Calculated properties

## amorphous phase of In-Ga-Zn-O with 1:3:6 cation stoichiometry, H atom (neighbours Zn at 1.62 Å (which has 3 O), Zn at 1.73 Å (3 O); nearest O at 2.59 and 2.76 Å) at an O vacancy holding one H (charge -1; as H on metal; the missing O was bonded to 1 Ga and 3 Zn; nearest metals Zn at 1.9 Å, Zn at 2.0 Å, Ga at 2.1 Å, Zn at 2.7 Å and Ga at 2.8 Å)
r2SCAN meta-GGA results
remark: such values missed their lab check, which had only other elements; a learned potential made the glass; metals trap two of the electrons, and in HSE06 such forms are almost never as stable as charge +1
quadrupole coupling C_Q of ²H: 0.052 MHz
field-gradient asymmetry η: 0.75